First-principles data

[HSE06 ΔSCF on r²SCAN geometries] wurtzite GaN, complex formed by a substitutional aluminum impurity at the gallium site and interstitial fluorine, charge +1, atom: F with 1 N at 1.54 Å and 1 Al at 1.79 Å, part of the defect (remark: such values missed their lab check, which had only other elements): F 1s XPS chemical shift vs. F on the N site (q = +2) = 0.19 eV
[RPBE ΔSCF on r²SCAN+rVV10 geometries] clean Ru(0001), F atom (bonded to C; F-C 1.38 Å; one of 2 alike) of intact adsorbed hexafluorobutadiene, coverage = 0.99/nm2 (remark: not checked against measurements): F 1s XPS chemical shift from F in the 1.35 Å F–C bond of gas-phase C₄F₆ (work function of the adsorbate-free surface added) = -3.62 eV
[r²SCAN ΔSCF on r²SCAN+rVV10 geometries] pristine (-111) facet of m-ZrO₂, F atom (in C5HF6O2; bonded to C; one of 6 alike) of reacted hexafluoroacetylacetone (enol) (split into C5HF6O2 (on Zr) and H (on O)), coverage = 0.75/nm2 (remark: not checked against measurements; other products may be lower): core-level shift (CLS) of F 1s with respect to F bound to C and 1.34 Å from its heavy neighbour in the free hexafluoroacetylacetone molecule = -1.37 eV, initial-state part of the F 1s shift (relative to F bonded to C in gaseous Hhfac, 1.34 Å from its heavy neighbour) = -0.04 eV, final-state (screening) part of the F 1s shift (relative to F bonded to C in gaseous Hhfac, 1.34 Å from its heavy neighbour) = -1.33 eV
[r²SCAN ΔSCF on r²SCAN+rVV10 geometries] clean (100) surface of TiN, F atom (bonded to B, and to Ti of the surface; one of 2 alike) of intact adsorbed BF3, coverage = 0.86/nm2 (remark: not checked against measurements): F 1s BE shift (after adding the work function of the surface without adsorbates, reference: F attached to B in BF₃ vapor) = -5.08 eV, F 1s XPS shift due to initial-state effects, relative to B-bound F in BF₃ vapor, after adding the work function of the surface without adsorbate = -1.84 eV, F 1s BE shift due to final-state effects, referenced to F bound to B in BF₃ vapor (WF of the adsorbate-free surface added to the BE) = -3.24 eV